With DFT (PBEsol), we obtain for Ga substituting for Al in ZrIn2Al (I4/mmm) (1 in 9) a D(E) averaged from about 0.4 eV below to about 0.4 eV above EF of 0.348 states/eV per atom.
With TM, we obtain for neutral Ti_Hf in HfWTi3C5 (hafnium tungsten titanium carbide) (R3m) (supercell size: 40 atoms) a D(E) averaged from about 0.4 eV below to about 0.4 eV above EF of 0.249 states/eV per atom.
Calculations on neutral V_Au in Au-In compound Au4In (C2/m) (supercell size: 30 atoms) with HSE06 hybrid DFT yield a D(E) averaged from about 0.4 eV below to about 0.4 eV above EF of 0.252 states/eV per atom.
With r2SCAN+SOC, we obtain for neutral Ti_Nb (8-fold site) in Ti-Nb-Pd compound Ti4Nb3Pd (Pmmm) (supercell size: 32 atoms) a D(E) averaged from about 0.4 eV below to about 0.4 eV above EF of 1.334 states/eV per atom.
With r2SCAN meta-GGA, we obtain for neutral Xe_i in Ti-Al-Sn compound Ti2AlSn (P4/mmm) (supercell size: 32 atoms) a D(E) averaged from about 0.4 eV below to about 0.4 eV above EF of 0.692 states/eV per atom.
Calculations on the Ni-Ag-In compound Ni5AgIn9 (P31m) with WC yield a D(E) averaged from about 0.4 eV below to about 0.4 eV above EF of 0.320 states/eV per atom.
Calculations on the La-Au-Al compound LaAuAl6 (P4/mmm) with DFT (PBEsol) yield a D(E) averaged from about 0.4 eV below to about 0.4 eV above EF of 0.324 states/eV per atom.
With r2SCAN meta-GGA, we obtain for P_N (site 2 of 2) in Sc5MoN6 (scandium molybdenum nitride) (C2/m) (substitution level 1/18) a D(E) averaged from about 0.4 eV below to about 0.4 eV above EF of 0.374 states/eV per atom.
Calculations on Sc4SeS3 (Cmmm) with MS0 yield a D(E) averaged from about 0.4 eV below to about 0.4 eV above EF of 0.460 states/eV per atom.
Calculations on Al_Si in BaCaCu2Si2 (barium calcium copper silicide) (P-3m1) (substitution level 1/8) with AM05 (remark: doubtful) yield a D(E) averaged from about 0.4 eV below to about 0.4 eV above EF of 0.602 states/eV per atom.
Calculations on Nb_Mo (site 2 of 2) in V-Mo compound V5Mo3 (P4/mmm) (substitution level 1/12) with HSEsol yield a D(E) averaged from about 0.4 eV below to about 0.4 eV above EF of 0.896 states/eV per atom.
With HSE06 hybrid DFT, we obtain for the Ba-Cu-Al-Ga compound Ba6Cu3Al2Ga19 (C2) (intermediate pair) a D(E) averaged from about 0.4 eV below to about 0.4 eV above EF of 0.288 states/eV per atom.